1. SnHf2S4TeSe (space group Cm): r²SCAN-L (remark: doubtful: it includes the strain energy of another functional's geometry) energy of mixing from Hf2SnS4Se2 and Hf2SnS4Te2 in the Cm structure -5.617 meV/atom